Calculated properties

ωB97M-V//ωB97X-D3(BJ) predicts that I⁻ production by DEA to gas-phase BBr₂I with BBr₂ as the neutral fragment (remark: not checked against measurements) has a thermodynamic threshold (T = 0 K) of 0.46 eV.
ωB97M-V//ωB97X-D3(BJ) predicts that the gas-phase dissociative ionization e⁻ + TiCp(OH) → Ti(OH)⁺ + Cp + 2 e⁻ (remark: not checked against measurements; unsure, as CCSD(T) disagrees) has a thermodynamic threshold (T = 0 K) of 10.87 eV.
PBE0-D3(BJ)//ωB97X-D3(BJ) gives the gas-phase electron-impact dissociative ionization VOF + e⁻ → F⁺ + VO + 2e⁻ (remark: not checked against measurements) a thermodynamic threshold (T = 0 K) of 22.90 eV.
ωB97M-V//ωB97X-D3(BJ) predicts that Br⁻ production by DEA to gas-phase CF₂ClBr with CF₂Cl as the neutral fragment (remark: not checked against measurements) has a thermodynamic threshold (T = 0 K) of -0.49 eV.
B2GP-PLYP-D3(BJ)//ωB97X-D3(BJ) gives NI⁺ formation from gas-phase NI₂ (e⁻ + NI₂ → NI⁺ + I + 2e⁻) (remark: not checked against measurements) a thermodynamic threshold (T = 0 K) of 11.25 eV.
ωB97M-V//ωB97X-D3(BJ) predicts that the gas-phase dissociative ionization e⁻ + BH3(OH2) → BH3 + H2O⁺ + 2 e⁻ (remark: not checked against measurements) has a thermodynamic threshold (T = 0 K) of 12.95 eV.
PBE0-D3(BJ)//ωB97X-D3(BJ) gives the gas-phase dissociative ionization e⁻ + InMeI2 → InMeI⁺ + I + 2 e⁻ (remark: not checked against measurements) a thermodynamic threshold (T = 0 K) of 9.49 eV.
B2GP-PLYP-D3(BJ)//ωB97X-D3(BJ) gives the gas-phase ion-pair formation e⁻ + AlMeI → AlI⁺ + CH3⁻ + e⁻ (remark: not checked against measurements) a thermodynamic threshold (T = 0 K) of 10.16 eV.
PBE0-D3(BJ)//ωB97X-D3(BJ) predicts that the gas-phase dissociative ionization e⁻ + Rh(PMe3) → Rh⁺ + PMe3 + 2 e⁻ (remark: not checked against measurements; an atom's spin-orbit lowering may be too small) has a thermodynamic threshold (T = 0 K) of 9.68 eV.
r2SCAN-D4//ωB97X-D3(BJ) gives the gas-phase electron-impact dissociative ionization FeOF₂ + e⁻ → F⁺ + FeOF + 2e⁻ (remark: not checked against measurements; the double hybrid and the other functionals disagree; a ground state's spin is unsure) a thermodynamic threshold (T = 0 K) of 21.58 eV.
ωB97M-V//ωB97X-D3(BJ) gives the reaction RuI₂(CO)₂(g) + e⁻ → RuI₂(CO)⁺(g) + CO(g) + 2e⁻ (remark: not checked against measurements; a ground state's spin is unsure) a thermodynamic threshold (T = 0 K) of 10.29 eV.
B2GP-PLYP-D3(BJ)//ωB97X-D3(BJ) gives the gas-phase dissociative electron attachment e⁻ + SnCl2(OtBu) → SnCl2⁻ + OtBu (remark: not checked against measurements) a thermodynamic threshold (T = 0 K) of -0.10 eV.
PBE0-D3(BJ)//ωB97X-D3(BJ) predicts that the gas-phase dissociative ionization e⁻ + SiMe3Et → SiMe2Et + CH3⁺ + 2 e⁻ (remark: not checked against measurements) has a thermodynamic threshold (T = 0 K) of 13.77 eV.
B2GP-PLYP-D3(BJ)//ωB97X-D3(BJ) gives the gas-phase ion-pair formation e⁻ + BMe(OtBu) → BMe⁺ + OtBu⁻ + e⁻ (remark: not checked against measurements) a thermodynamic threshold (T = 0 K) of 11.64 eV.
ωB97M-V//ωB97X-D3(BJ) gives the gas-phase dissociative ionization e⁻ + InCl(NMe3) → In(NMe3)⁺ + Cl + 2 e⁻ (remark: not checked against measurements) a thermodynamic threshold (T = 0 K) of 9.37 eV.
PBE0-D3(BJ)//ωB97X-D3(BJ) gives the gas-phase ion-pair formation e⁻ + ZrEtCl2 → ZrEtCl⁺ + Cl⁻ + e⁻ (remark: not checked against measurements) a thermodynamic threshold (T = 0 K) of 8.14 eV.